Computed values

1. B4Co2Ti [Immm, #71], neutral B vacancy (3-fold site), 35-atom supercell, elemental reference states: HSE06 (remark: doubtful: it includes the strain energy of another functional's geometry) formation energy 3.0 eV
2. Sb3Te2 [R-3m, #166], neutral Sb-on-Te antisite defect, 65-atom supercell, Te-rich conditions: MACE-MPA-0 (machine-learned potential) (remark: doubtful: it relaxed to a cell whose proportions differ from the given one's by over 8%) formation energy 0.7 eV